We ran DFT (r2SCAN) on an O atom (bonded to 1 In and 2 Zn; 2.63 Å from the defect) at interstitial H (charge +1; as a hydroxyl; nearest metals Ga at 2.2 Å, Zn at 2.4 Å, Zn at 2.6 Å, Ga at 2.9 Å and In at 2.9 Å) in amorphous In-Ga-Zn oxide (In:Ga:Zn = 2:1:3) (remark: such values missed their lab check; a learned potential made the glass) and found that its quadrupole coupling C_Q of ¹⁷O is 4.79 MHz and its field-gradient asymmetry η is 0.67. When an O atom (bonded to 2 Ga; 1.54 Å from the defect) at interstitial H (charge +1; as a hydroxyl; nearest metals Ga at 2.4 Å, Ga at 2.5 Å, In at 2.5 Å, Ga at 2.7 Å and Ga at 3.3 Å) in amorphous In-Ga oxide (In:Ga = 1:5) is calculated with DFT (r2SCAN) (remark: such values missed their lab check; a learned potential made the glass), the quadrupole coupling C_Q of ¹⁷O is -4.96 MHz and the field-gradient asymmetry η is 0.34. We ran LAK on r²SCAN geometries on an O atom (bonded to 4 In; 3.85 Å from the defect) at interstitial H (charge +1; as a hydroxyl; nearest metals In at 2.4 Å, In at 2.7 Å, In at 2.8 Å, In at 2.9 Å and In at 3.7 Å) in amorphous-phase In$_2$O$_3$ (remark: such values missed their lab check; a learned potential made the glass) and found that its quadrupole coupling C_Q of ¹⁷O is 3.02 MHz. We ran DFT (r2SCAN) on an O atom (bonded to 1 In and 2 Zn; 2.53 Å from the defect) at an O vacancy with one H 2.0 Å away (charge -1; as H on metal; the missing O was bonded to 1 In and 3 Zn; the metals nearest to the vacant site are In at 1.6 Å, Zn at 1.9 Å, Zn at 2.1 Å, Zn at 2.6 Å and Zn at 3.3 Å) in amorphous In-Zn-O with In:Zn = 1:1 (remark: such values missed their lab check; a learned potential made the glass; it may ionize in a larger cell; metals trap two of the electrons, and in HSE06 such forms are almost never as stable as charge +1; the sign means little, as η is near 1) and found that its quadrupole coupling C_Q of ¹⁷O is 4.64 MHz and its field-gradient asymmetry η is 0.94. When an O atom (bonded to 2 Ga and 1 Zn; 3.45 Å from the defect) at an O vacancy holding one H (charge -1; as H on metal; the missing O was bonded to 3 Ga; nearest metals Ga at 1.6 Å, Ga at 1.7 Å, Ga at 2.2 Å, Ga at 3.2 Å and Ga at 3.3 Å) in amorphous Ga-Zn-O with Ga:Zn = 5:1 is calculated with HSE06 on r²SCAN geometries (remark: such values missed their lab check; a learned potential made the glass; metals trap two of the electrons; the sign means little, as η is near 1), the quadrupole coupling C_Q of ¹⁷O is -4.70 MHz. We ran DFT (r2SCAN) on an O atom (bonded to 4 Zn; 2.59 Å from the defect) at an O vacancy holding one H (charge -1; as H on metal; the missing O was bonded to 1 In, 1 Ga and 2 Zn; nearest metals Zn at 1.9 Å, Zn at 2.0 Å, Ga at 2.0 Å, In at 2.2 Å and Zn at 2.8 Å) in amorphous mixed oxide of indium, gallium and zinc in the atomic proportions 1:3:6 (remark: such values missed their lab check; a learned potential made the glass; it may ionize in a larger cell; metals trap two of the electrons, and in HSE06 such forms are almost never as stable as charge +1; the sign means little, as η is near 1) and found that its quadrupole coupling C_Q of ¹⁷O is 1.62 MHz and its field-gradient asymmetry η is 0.94. We ran DFT (r2SCAN) on an O atom (bonded to 4 In; 3.90 Å from the defect) at an O vacancy (charge +2; the missing O was bonded to 3 In; nearest metals In at 2.1 Å, In at 2.1 Å, In at 2.7 Å, Zn at 3.0 Å and In at 3.8 Å) in amorphous In-Zn-O with In:Zn = 5:1 (remark: such values missed their lab check; a learned potential made the glass) and found that its quadrupole coupling C_Q of ¹⁷O is 2.33 MHz and its field-gradient asymmetry η is 0.83. We ran HSE06 on r²SCAN geometries on an O atom (bonded to 2 In and 2 Zn; 3.31 Å from the defect) at an O vacancy (charge +2; the missing O was bonded to 3 Zn; nearest metals Zn at 2.1 Å, Zn at 2.2 Å, Zn at 2.8 Å, Zn at 2.8 Å and Zn at 3.2 Å) in amorphous In-Zn-O with In:Zn = 1:2 (remark: such values missed their lab check; a learned potential made the glass) and found that its quadrupole coupling C_Q of ¹⁷O is -2.05 MHz.